According to r2SCAN+rVV10, Rb3ScPu2Te6 [C2/m] has an electron density of states mass of 12 m_e, an effective density of conduction states at 300 K of 1.1e+21 per cm³, a distance to the next conduction band of its spin of 0.00 eV, a hole mass of 0.68 m_e, a hole density of states mass of 0.93 m_e and an effective density of valence states at 300 K of 2.2e+19 per cm³.
According to r²SCAN, hexagonal CsBa(CO3)F [P-6m2] has a gap slope with pressure of 78.9 meV/GPa, a calculated gap slope with log volume of -3.25 eV, a calculated least direct gap slope with log volume of -3.25 eV and a hydrostatic bulk modulus of 41.2 GPa.
According to r²SCAN, tetragonal Ra2ZnF6 [I4/mmm] has a mean electron mass of 0.50 electron masses.
At the r²SCAN level, Mg2ZnAl [Amm2] shows a reflectance (450 nm) of 82 %, a reflectance (550 nm) of 83 %, a reflectance (633 nm) of 80 % and a reflectance (650 nm) of 79 %.
At the r²SCAN level, Li2Sc2IrPdSn2 [P-4m2] shows a field gradient Vzz (Sc) of -1.73 ×10²¹ V/m², a field gradient's asymmetry (Sc) of 0.89, a quadrupole coupling size (Sc) of 9.20 MHz, a highest NQR line (Sc) of 1.80 MHz, a field gradient Vzz (Pd) of -0.59 ×10²¹ V/m² and a field gradient's asymmetry (Pd) of 0.00.
According to r²SCAN, CsRbGa3 [I4/mmm] has an electron mass (in the ab plane) of 0.11 m_e and an electron mass (along c) of 0.92 m_e.
At the r²SCAN level, ZrRu6Al5 [Immm] shows a states at the Fermi level per eV per atom of its element (Zr 4d) of 0.20, a states at the Fermi level per eV per atom of its element (Ru 4d) of 1.31 and a states at the Fermi level per eV per atom of its element (Al 3p) of 0.18.
At the r²SCAN level, orthorhombic PbYCuS3 [Pnma] shows an elastic constant (C11) of 112 GPa, an elastic constant (C12) of 26.9 GPa, an elastic constant (C13) of 38.1 GPa, an elastic constant (C22) of 129 GPa, an elastic constant (C23) of 42.7 GPa and an elastic constant (C33) of 82.8 GPa.
At the r²SCAN level, monoclinic Ba3SrN2F2 [Cm] shows an elastic constant (C46) of -4.4 GPa.
According to r²SCAN, cubic CaLaAgGa [F-43m] has an energy of formation of -0.46 eV per atom.
At the r²SCAN level, monoclinic Ti6Rh2N [P21/c] shows an absorption of a small sphere in water (400 to 700 nm) of 12 μm²/μm³ and an absorption of a small sphere in water (700 to 1350 nm) of 5.3 μm²/μm³.
At the r2SCAN+rVV10 level, Hg2ZnCl6 [C2/c] shows an energy above hull of 43 meV/atom, a cohesive energy of 2.22 eV/atom, a density of 4.75 g/cm³ and a formation energy with spin-orbit coupling of -0.990 eV/atom.